Computed values

Within r²SCAN+rVV10, a C atom (bonded to 3 C) of intact adsorbed Pt(MeCp)Me3 on clean GaN(10-10) surface (coverage 1.01 × 10¹⁴ cm⁻²) (remark: partly dissociated, with a bond stretched by over 18%; at best metastable, as a reacted form is lower) is found to have a shortest bond length C-C of 1.40 Å, a longest bond length C-C of 1.49 Å and a height above the adsorbate-free surface's top heavy atom of 3.0 Å.
A C atom (bonded to 3 C and O) of intact adsorbed tBuOH on bare (010) surface of NiSi (space group Pnma, b < a and b < c) (coverage 0.89 × 10¹⁴ cm⁻²) was studied in r²SCAN+rVV10 (remark: the thin slab distorts; the surface is metastable, as it has a lower form), where its shortest bond length C-C equals 1.51 Å, its longest bond length C-C equals 1.52 Å, its bond length C-O equals 1.52 Å and its height above the adsorbate-free surface's top heavy atom equals 3.0 Å.
Within r²SCAN+rVV10, a C atom (in C7H9Ru; bonded to 3 C and Ru) of the adsorbed product of the step Ru(EtCp)2 → Ru(EtCp)* + EtCp* on O-covered Ir(111) (0.25 ML, fcc sites, 2×2) (coverage 0.98 × 10¹⁴ cm⁻²) (remark: the product may have lower forms) is found to have a shortest bond length C-C of 1.43 Å, a longest bond length C-C of 1.50 Å, a bond length C-Ru of 2.21 Å and a height above the adsorbate-free surface's top heavy atom of 2.9 Å.
Within r²SCAN+rVV10, a C atom (bonded to 3 C, and to Mo of the surface) of intact adsorbed Ru(EtCp)2 on uncovered (110) face of molybdenum (coverage 0.89 × 10¹⁴ cm⁻²) (remark: partly dissociated, with a bond stretched by over 18%) is found to have a shortest bond length C-C of 1.44 Å, a longest bond length C-C of 1.50 Å, a bond length C-Mo (to the surface) of 2.66 Å and a height above the adsorbate-free surface's top heavy atom of 2.4 Å.